Crystal	System	Theory	Remark	Base-10 logarithm of the gas permeability of that cell in mol/(m·s·Pa) at 200 °C in the dilute limit	Base-10 logarithm of the gas permeability of that cell in mol/(m·s·Pa) at 400 °C in the dilute limit	Base-10 logarithm of the gas permeability of that cell in mol/(m·s·Pa) at 900 °C in the dilute limit
non-crystalline SiO2 of normal mass density from a bond-switching simulation	one CO2 molecule, passing through one cell's bottleneck ring (8 Si, 8 O), centered 2.42 Å from the nearest glass atom before insertion, nearest contact O···O = 2.63 Å	transition-state theory on r2SCAN+rVV10	not checked against measurements; the glass is a bond-switching model; uncertain by an order of magnitude or more; a real film may be far more permeable	-16.7	-16.3	-15.7